Pb₂CdZnSe₄ [Pm], at p = 0.5 GPa
functional: DFT-HSE06
calculated min. direct gap: 2.374 eV

TlAgMnSnCl₆ [R3], keeping the TlAgMnSnBr₆ lattice
functional: DFT-HSE06
remark: doubtful: the result may have an error that comes from the set-up or the analysis
energy at which optical absorption first reaches 10 per micrometre: 4.353 eV

Y5O7 [C2/m], +3% uniaxial strain along [010]
functional: DFT-HSE06
calculated VBM–CBM gap: 0.00 eV

C₂Cl₄N₃Bi [Cmcm]
functional: rVV10
softest optical mode frequency at q = 0 (negative if unstable): -108.5 1/cm

RuNiCu₅Al [Pmm2], at p = 4 GPa
functional: DFT (LDA)
DOS near EF (about ±0.2 eV): 0.750 states/eV per atom

MoPt₃Co₂ [P-6m2]
functional: PBEsol+SOC
net magnetic moment μ: 0.71 μB/atom

Ba₂MnO₃ [P-3m1], at p = 8 GPa
functional: PBEsol+SOC
calculated VBM–CBM gap: 0.17 eV

YAgTeSe [P2/m]
functional: DFT-PBEsol
average volume per atom: 25.4 A^3/atom

tristrontium dibismuthide (Sr₃Bi₂) [R-3c]
functional: DFT-PBEsol
calculated min. direct gap: 0.543 eV

Ti₅Co₄Al [P4/mmm], biaxial ε∥ = -1%, (110) plane
functional: WC
remark: doubtful
DOS near EF (about ±0.2 eV): 1.011 states/eV per atom
electron spin polarization in an energy window around EF: 10.11 %

Nb₂Mo₅ [I4/mmm], uniaxial strain ∥ [110]: +0.8%
functional: SG4
DOS near EF (about ±0.2 eV): 0.539 states/eV per atom

C₃HBrTe₃ [P2₁/c], at p = 4 GPa
functional: HSEsol+SOC
calculated VBM–CBM gap: 1.01 eV

CoCuIn [I4mm], at 8 GPa
functional: DFT (LDA)
DOS near EF (about ±0.2 eV): 0.656 states/eV per atom
average Fermi velocity: 3.012 10⁵ m/s

HgO [P3221], -1.5% biaxial strain in the (10-10) plane
functional: HSE06+D3
calculated min. direct gap: 2.743 eV
strain energy: 1.694 meV/atom
average in-plane stress (tensile positive): -0.881 GPa

WVS₂Se₂ [P-6m2]
functional: DFT-PBEsol
net magnetic moment μ: 0.11 μB/atom

Pb₂GeSiP₄ [I-4]
functional: DFT-HSE06
remark: doubtful: it includes the strain energy of another functional's geometry
heat of formation: 0.05 eV atom⁻¹